Calculations on Cd2HfO4 (C2/m) (+1.5% biaxial strain in the (001) plane) with PET-MAD-S 1.6 (machine-learned potential) yield a lowest zone-centre optic mode frequency (negative when imaginary) of 58.00 cm⁻¹.
Calculations on F4O2Rb2W (C2/m) with DFT (PBEsol) yield a lowest zone-centre optic mode frequency (negative when imaginary) of 48.94 cm⁻¹, a mean electronic dielectric constant ε_∞ of 2.637 and a n_avg (long-wavelength limit, mean over directions) of 1.624.
With DFT (r2SCAN), we obtain for CaF6Rb2Zn (Fm-3m) (using the Rb2CaCdF6 cell parameters) a lowest zone-centre optic mode frequency (negative when imaginary) of 64.61 cm⁻¹, a mean electronic dielectric constant ε_∞ of 2.140, a n_avg (long-wavelength limit, mean over directions) of 1.463 and a Δn (n_e − n_o) of 0.000.
With DFT (PBEsol), we obtain for Li2GeF6 (P-31m) (on the lattice of Li2SnF6) (remark: doubtful: two programs disagree under PBEsol) a lowest zone-centre optic mode frequency (negative when imaginary) of -33.48 cm⁻¹.